First-principles data

At the PBEsol ΔSCF on r²SCAN+rVV10 geometries level, a surface Ti atom (bonded to H and 5 N; 0.1 Å above the adsorbate-free surface's top heavy atom) beside adsorbed atomic H on bare TiN(100) surface (coverage 0.86 per nm²) (remark: its lab check passed, but had no case like this) shows a Ti 2p3/2 CLS relative to the substrate component of 0.13 eV.
At the r²SCAN-D4//PBE0-D3(BJ) level, the gas-phase reaction PMe2(SMe) → PMe2 + SMe (remark: not checked against measurements) shows a bond strength as the dissociation enthalpy at T = 298 K of 264.7 kJ mol⁻¹.